Q: What does r2SCAN give for zirconium atom replacing rhodium at the Σ3 [1$\bar{1}$0](112) symmetric tilt grain boundary in RhAl of CsCl type (Γ = 1/0.87 atoms/nm²) (remark: not checked against measurements)?
A: The segregation energy at the most stable site, relative to a substitutional site in bulk RhAl (negative = favorable segregation) is -1.39 eV.

Task: estimate the r2SCAN result for Cu substituting for Al at the coincidence interface of RhAl(110) with O-terminated α-quartz SiO2(0001) (substituting on the most compressed Al site, one solute atom per 1.25 nm², matched at 10:6 surface cells, rotated by 0°, SiO2 strained by 0.9% and -1.1%) (remark: not checked against measurements; an idealized interface, with no sites tried inside the SiO2; the partner has distorted).
Answer: segregation energy relative to a substitutional site in bulk RhAl (negative = favorable segregation) 3.15 eV